{"compound": "Al3Ni4W", "space_group": "I4/mmm", "method": "r2SCAN", "V/N [Å³ per atom]": 12.3}
{"compound": "Lu3CAs", "space_group": "Cmcm", "method": "r2SCAN", "ρ_calc [g/cm^3]": 10.28, "nearest-neighbor distance averaged over all atoms [angstrom]": 2.501, "unit-cell edge length a [angstrom]": 3.712, "cell length b [angstrom]": 11.73, "c [angstrom]": 9.085, "average nearest-neighbor distance at the 2-coordinate Lu site [angstrom]": 2.416}
{"compound": "AgCu3", "space_group": "Pmm2", "method": "PBEsol", "remark": "without LO-TO splitting", "maximum zone-center phonon frequency (no LO-TO splitting) [cm⁻¹]": 239}
{"compound": "Sc2SiSe", "space_group": "R-3m", "system": "+3% uniaxial strain along [11-20]", "method": "HSE06", "DOS near EF (about ±0.2 eV) [states/eV per atom]": 0.127}
{"compound": "Ru12Al2Ge", "space_group": "I4/m", "method": "BLYP", "computed band gap [eV]": 0.00}
{"compound": "ZrY2CaO6", "space_group": "R3", "system": "+2.25% [0001]/[11-20] shear strain", "method": "r2SCAN", "electron effective mass [m₀]": 0.76}
{"compound": "Na2IrF6", "space_group": "P-31m", "system": "at 15 GPa", "method": "r2SCAN", "remark": "doubtful: the run may have ended in a false, metastable or unconverged electronic or spin state", "V/N [Å³ per atom]": 10.9}
{"compound": "MoV2TiO6", "space_group": "R3", "method": "PBEsol", "total magnetic moment per atom [Bohr magnetons per atom]": 0.20}